First-principles data

With PET-OMAD-S (machine-learned potential), we obtain for Y4CuIr3 (Im-3m) a transverse speed of sound in a polycrystal of 1.831 km/s and an elastic Debye temperature of 228.1 K.
Calculations on Sc$_{4}$SeTe$_{5}$ (C2) with PET-OMAD-S (machine-learned potential) yield a transverse speed of sound in a polycrystal of 2.174 km/s and an elastic Debye temperature of 237.1 K.
With DFT (PBEsol), we obtain for As$_{2}$CrZr (P-3m1) a transverse speed of sound in a polycrystal of 3.210 km/s and an elastic Debye temperature of 406.6 K.
Calculations on ordered Hg0.75Zn0.25Se0.25S0.25Te0.5 (Amm2, no. 38) with DFT (PBEsol) yield a transverse speed of sound in a polycrystal of 1.444 km/s and an elastic Debye temperature of 157.6 K.
Calculations on Li2TaNbO6 (P1) with DFT (PBEsol) yield a transverse speed of sound in a polycrystal of 2.578 km/s and an elastic Debye temperature of 371.8 K.
With HISS, we obtain for Al$_{2}$AsO$_{8}$Ta (Cmmm) a transverse speed of sound in a polycrystal of 4.927 km/s and an elastic Debye temperature of 770.5 K.
Calculations on BS$_{3}$Y (C2/m) with DFT (PBEsol) yield a transverse speed of sound in a polycrystal of 3.248 km/s and an elastic Debye temperature of 415.2 K.
Calculations on Lu3S4 (C2/m) with DFT (PBEsol) yield a transverse speed of sound in a polycrystal of 2.524 km/s and an elastic Debye temperature of 298.4 K.
Calculations on Al$_{2}$PtRh (P4/mmm) with hybrid DFT (HSE06) yield a transverse speed of sound in a polycrystal of 3.082 km/s and an elastic Debye temperature of 427.9 K.
Calculations on InAlBAs3 (Pmn21) with DFT (PBEsol) yield a transverse speed of sound in a polycrystal of 2.968 km/s and an elastic Debye temperature of 356.5 K.
With DFT (PBEsol), we obtain for Sr3CaS2O2 (P4/mmm) a transverse speed of sound in a polycrystal of 3.382 km/s and an elastic Debye temperature of 400.6 K.
With DFT (PBEsol), we obtain for BiCl$_{6}$CsCu$_{2}$ (R-3) (remark: doubtful: two programs disagree under PBEsol) a transverse speed of sound in a polycrystal of 0.971 km/s and an elastic Debye temperature of 102.7 K.
Calculations on Na2SeS (P63mc) with DFT-LDA yield a transverse speed of sound in a polycrystal of 2.222 km/s and an elastic Debye temperature of 264.3 K.
Calculations on As$_{2}$Ga$_{6}$P$_{3}$Sb (P-4m2) with DFT (PBEsol) yield a transverse speed of sound in a polycrystal of 3.022 km/s and an elastic Debye temperature of 355.1 K.
With DFT (PBEsol), we obtain for Cs2KLa3Te3Se3 (P1) a transverse speed of sound in a polycrystal of 1.786 km/s, an elastic Debye temperature of 177.2 K and a hole mass (harmonic mean over directions) of 0.526 m_e.
With DFT (PBEsol), we obtain for CuMgNaSe$_{2}$ (P2/c) a transverse speed of sound in a polycrystal of 1.747 km/s and an elastic Debye temperature of 204.7 K.
Calculations on Cu$_{2}$In$_{2}$S$_{3}$Se$_{2}$Zn (Cm) with DFT (PBEsol) yield a transverse speed of sound in a polycrystal of 2.242 km/s and an elastic Debye temperature of 268.5 K.
With PET-OMat-S (machine-learned potential), we obtain for HfMg$_{3}$Pd$_{3}$Ti$_{2}$Zr$_{3}$ (Cmm2) a transverse speed of sound in a polycrystal of 2.174 km/s and an elastic Debye temperature of 269.7 K.
Calculations on Cs3KRb2Au3Cl3 (Cm, no. 8) with DFT (PBEsol) yield a transverse speed of sound in a polycrystal of 1.140 km/s and an elastic Debye temperature of 111.4 K.
Calculations on MnO$_{6}$PdPt$_{2}$ (Cmmm) with MACE-MPA-0 (machine-learned potential) (remark: not the ground state) yield a transverse speed of sound in a polycrystal of 2.657 km/s and an elastic Debye temperature of 390.4 K.
With DFT (PBEsol), we obtain for InLaS$_{3}$ (Pnma) a transverse speed of sound in a polycrystal of 2.248 km/s and an elastic Debye temperature of 264.8 K.
Calculations on MgS$_{4}$SeZn$_{4}$ (Imm2) with DFT (PBEsol) yield a transverse speed of sound in a polycrystal of 2.682 km/s and an elastic Debye temperature of 327.0 K.
Calculations on BiFe$_{2}$O$_{8}$Sb (Immm) with hybrid DFT (HSE06) (remark: not the ground state) yield a transverse speed of sound in a polycrystal of 3.691 km/s and an elastic Debye temperature of 543.6 K.
Calculations on In$_{9}$Mo$_{2}$Nb (Fmmm) with PET-OMat-S (machine-learned potential) yield a transverse speed of sound in a polycrystal of 1.986 km/s and an elastic Debye temperature of 240.3 K.
Calculations on Cd$_{2}$HgTe$_{4}$Zn (Cm) with DFT (PBEsol) yield a transverse speed of sound in a polycrystal of 1.580 km/s and an elastic Debye temperature of 165.3 K.
With MACE-MPA-0 (machine-learned potential), we obtain for AlAu2Cu9 (P-3m1) a transverse speed of sound in a polycrystal of 2.055 km/s and an elastic Debye temperature of 290.7 K.
With PET-OMat-S (machine-learned potential), we obtain for BaGe$_{4}$Mg$_{2}$SrZn$_{4}$ (C2/m) a transverse speed of sound in a polycrystal of 1.544 km/s and an elastic Debye temperature of 185.5 K.
With DFT (PBEsol), we obtain for BeS$_{2}$Zn (Cm) a transverse speed of sound in a polycrystal of 3.685 km/s and an elastic Debye temperature of 479.3 K.
With hybrid DFT (HSE06), we obtain for Mg$_{3}$Si$_{4}$Y$_{2}$Zn (Fmmm) a transverse speed of sound in a polycrystal of 3.504 km/s and an elastic Debye temperature of 431.2 K.
With DFT (PBEsol), we obtain for Cd$_{5}$S$_{3}$Se$_{2}$TeZn (Cm) a transverse speed of sound in a polycrystal of 1.763 km/s and an elastic Debye temperature of 199.0 K.
Calculations on CdMg$_{2}$SSe$_{3}$Zn (Cm) with PET-OMAD-S (machine-learned potential) yield a transverse speed of sound in a polycrystal of 2.000 km/s and an elastic Debye temperature of 230.0 K.
Calculations on I$_{4}$K$_{3}$Rb (Cmmm) with DFT (PBEsol) yield a transverse speed of sound in a polycrystal of 1.331 km/s and an elastic Debye temperature of 124.8 K.